First-principles data

Formula; Space group; Case; Functional; Remark; Result
CsRbHgF6; P3m1; -; PBEsol; -; mean density of states in a window of roughly ±0.4 eV centred on EF 0.597 states/eV per atom
Hf2S3Se; P3m1; neutral S vacancy (site 3 of 3), 24-atom cell; r2SCAN+D3(BJ); doubtful: the moment doesn't fit the electron count, so bands are partly filled on this k-mesh; "total spin magnetic moment of the cell 1.337 μB; largest local spin magnetic moment μ_spin 0.192 μB"